* Hf2CuN (Cmcm): r²SCAN ε2 at 0.5 eV excluding the intraband (Drude) term 37, ε2 at 0.75 eV excluding the intraband (Drude) term 29, ε2 at 1 eV excluding the intraband (Drude) term 29, ε2 at 1.25 eV excluding the intraband (Drude) term 29, ε2 at 1.5 eV excluding the intraband (Drude) term 27, ε2 at 2 eV excluding the intraband (Drude) term 23
* Au4GaSn (C2/m): r²SCAN ε2 at 3 eV excluding the intraband (Drude) term 11, ε2 at 5 eV excluding the intraband (Drude) term 4.8
* LaY2Mg3RhIr2 (Amm2): r²SCAN ε2 at 0.5 eV excluding the intraband (Drude) term 52, ε2 at 0.75 eV excluding the intraband (Drude) term 47, ε2 at 1 eV excluding the intraband (Drude) term 42, ε2 at 1.25 eV excluding the intraband (Drude) term 37, ε2 at 1.5 eV excluding the intraband (Drude) term 25, ε2 at 2 eV excluding the intraband (Drude) term 19
* TiCuZn (P-6m2): r²SCAN ε2 at 0.5 eV excluding the intraband (Drude) term 50, ε2 at 0.75 eV excluding the intraband (Drude) term 45, ε2 at 1 eV excluding the intraband (Drude) term 39, ε2 at 1.25 eV excluding the intraband (Drude) term 44, ε2 at 1.5 eV excluding the intraband (Drude) term 41, ε2 at 2 eV excluding the intraband (Drude) term 20